Computed values

At the DFT (LDA) level, Y2Co3Rh (space group R-3m) (remark: not the ground state) shows a magnetic moment of 0.00 μB/atom.
At the DFT-r2SCAN level, PtNi2Si3 (space group R3m) shows a density of states within about 0.4 eV of the Fermi energy of 0.393 states/eV per atom.
According to DFT-r2SCAN, hexagonal Gd2O3 (0001) (11.7 Å film) has a calculated band-gap energy of 4.16 eV. Experimentally, bulk Gd2O3 (Ia-3) has a band gap of 5.3 eV (approximate).
At the HISS+SOC level, ZnSnAsSb (010) (space group Cc) (4.3 Å film) shows an electron affinity (EA) of 4.15 eV.
At the DFT-r2SCAN level, a neutral Hf monovacancy (V_Hf) in Hf3PdNiAuAl3 (space group P3) (27-atom cell) shows a density of states within about 0.4 eV of the Fermi energy of 0.528 states/eV per atom.
At the DFT-PBEsol level, TiTaV2Ge2 (space group P4mm) shows a density of states within about 0.4 eV of the Fermi energy of 0.526 states/eV per atom.
According to DFT-HSE06, a Li-for-Hf substitution (Li_Hf) in AlB2-type HfB2 (space group P6/mmm) (1 in 8) has a density of states within about 0.4 eV of the Fermi energy of 0.113 states/eV per atom.
According to r2SCAN+rVV10, PdNi5 (10-10) (space group P-3m1) (8.8 Å film) has a work function Φ of 4.70 eV.
According to r2SCAN+D3(BJ), H3SBr (space group R3m) has a calculated max. energy gap near EF of 4.856 eV and a calculated energy gap between occupied and unoccupied states of 4.856 eV.
According to DFT-r2SCAN, a neutral Te vacancy (next to 6 In) in In2Ga2STe3 (space group R3m) (32-atom cell) has a density of states within about 0.4 eV of the Fermi energy of 0.334 states/eV per atom.
According to N12, ZnGe2O5 (space group C2/c) has an average volume per atom of 11.2 Å³ per atom.
According to r2SCAN+SOC, SrCa2Zn2 (100) (space group Cmmm) (4.4 Å film) (remark: doubtful: it includes the strain energy of another functional's geometry) has an E_surf of 0.62 J m⁻².
At the DFT-PBEsol level, a Pb-for-Al substitution (Pb_Al) (site 1 of 5) in InAl5AsSb5 (space group P3m1) (1 in 20) (remark: doubtful: the moment doesn't fit the electron count, so bands are partly filled on this k-mesh) shows a total spin magnetic moment of the cell of 0.555 μ_B and a maximum local spin moment of 0.063 μ_B.
According to DFT-HSE06, a Cu-for-Al substitution (Cu_Al) in Mo3Co3Al2 (space group R32) (1 in 8) (remark: doubtful: it includes the strain energy of another functional's geometry) has a ΔE_sub of 1.24 eV.
At the DFT-HSE06 level, the (100) surface of LaPd2GaGe (space group P4/nmm) (6.5 Å film) shows a work function Φ of 3.73 eV.
At the WC level, ordered Ag2Te0.5SeS1.5 (space group C2/m) shows a spectral reflectance at 589 nm of 56.21 %, a refractive index at a wavelength of 589 nm of 2.644, a k at 589 nm of 3.297, a refractive index at a wavelength of 193 nm of 1.207 and a k at 193 nm of 1.651.
At the DFT-r2SCAN level, Ba3Ag3Al2CdGe6 (space group F222) shows an E_form of -0.41 eV per atom.
At the HISS+SOC level, PbCd3S4 (space group Cm) shows a calculated band-gap energy of 2.34 eV.
At the rVV10 level, gamma-PdCl2 shows a harmonic mean of the directional hole effective masses of 1.677 m0.
According to DFT-PBEsol, Sc4Ni2GaGe4 (110) (space group C2/m) (3.8 Å film) has a work function Φ of 3.69 eV.
According to DFT-HSE06, Sb substituting for Ta in ferroelectric LiTaO3 (space group R3c) (1 in 14) has a ΔE_sub of 5.58 eV.
At the DFT-HSE06 level, an Y-for-Sc substitution (Y_Sc) in Sc4C3 (space group I-43d) (1 in 32) shows a ΔE_sub of 0.83 eV.
At the DFT (LDA) level, ordered MgSe0.25Te0.75 (space group Amm2) shows an average volume per atom of 30.8 Å³ per atom.
At the PET-MAD-S 1.6 (machine-learned potential) level, an Al-for-Mg substitution (Al_Mg) in CaMgGa2 (space group P4/mmm) (1 in 8) shows a ΔE_sub of 0.24 eV.
According to DFT-PBEsol, anti-CdCl2-type Y2C (10-11) (6.1 Å film) has an E_surf of 1.29 J m⁻².
According to mTASK, a Sb-for-Ca substitution (Sb_Ca) in CaTeO4 (space group P2/c) (1 in 8) has a calculated max. energy gap near EF of 2.146 eV and a calculated energy gap between occupied and unoccupied states of 0.000 eV.
According to DFT-r2SCAN, La2FeCoO6 (11-20) (space group R-3) (5.4 Å film) has a valence band maximum below the vacuum level of 4.65 eV.
At the SCAN level, Ta substituting for Ti in TiPtS4 (space group P-3m1) (1 in 4) (remark: doubtful: it includes the strain energy of another functional's geometry) shows a ΔE_sub of 1.06 eV.
According to BEEF-vdW, Au5Cu4Ge (space group P4/mmm) has a density of states within about 0.2 eV of the Fermi energy of 0.301 states/eV per atom.
According to SG4, the (10-10) surface of FrRb2Br3 (space group P-3m1) (4.3 Å film) has a valence band maximum below the vacuum level of 4.98 eV.
According to DFT-HSE06, Cd3Hg3SeTe5 (space group P3m1) has a calculated max. energy gap near EF of 0.284 eV and a calculated energy gap between occupied and unoccupied states of 0.284 eV.
At the optB86b-vdW level, an atomically thin sheet of MnSnSe4 (space group C2/m) (1 layer) (remark: doubtful: it includes the strain energy of another functional's geometry) shows an E_form of -0.27 eV per atom.